| crystal | space group | case | method | remark | result |
|---|---|---|---|---|---|
| GaSO₄F | C2/c, monoclinic | - | G0W0 with spin-orbit coupling | - | computed band gap 8.4 eV |
| Na₃Sb₃O₁₄As₂ | P2₁/c, monoclinic | Naᵢ | r2SCAN | - | binding energy E_b of one inserted Na atom 0.83 eV; relaxation volume Ω_rel of an interstitial sodium atom 25.1 Å³; insertion voltage V_ins (one Na atom added) 0.83 V; change in total magnetization of the cell upon insertion of one Na atom 0.00 Bohr magnetons; insertion voltage of the first Na atom 0.83 V |
| Ru₈ThNd₇O₂₄ | Pm, monoclinic | - | r2SCAN | 4f moments left out; the magnetic order is undecided | site magnetic moment (max.) 0.56 Bohr magnetons; volume magnetization μ_0M 0.17 T; unsigned degree of spin polarisation at E_F 100 %; magnetic energy difference ΔE = E_other − E_FM (lowest-energy other order) 2 meV per magnetic atom |
| Zr₁₂Li₂₅CN₂₃ | Cm, monoclinic | - | HSE06 | - | computed band gap in the presence of spin-orbit coupling 2.43 eV |
| CrNb4V2SiO20 | P-4 | - | HSE06 | - | computed band gap 3.2 eV |
| ScSb₃Te₆ | R-3m, rhombohedral | - | r2SCAN+rVV10 | - | density 6.03 g/cc; decomposition energy (negative if stable) 8 meV atom⁻¹; cohesion energy 3.21 eV/atom |
| Ag3SbSe2S2 | C2 | - | r2SCAN+rVV10 | - | E_f -0.1 eV/atom |
| TiTa3O6 | R-3 | - | r2SCAN | - | bulk modulus B 172 GPa |